First-principles data

Within r²SCANh, cubic Mg₆VO₈ (Fm3̄m, No. 225) is found to have a calculated band-gap energy of 2.1 eV. Within HSE06 with spin-orbit coupling, orthorhombic Au₃SnBi₂ (Cmcm, No. 63) is found to have a calculated band-gap energy of 0.0 eV. defect chalcopyrite zinc aluminum telluride was studied in G0W0 with spin-orbit coupling, where its calculated band-gap energy equals 2.7 eV. Within HSE06, Mg8Al8AsO8N7 (P1) is found to have a calculated band-gap energy of 3.4 eV.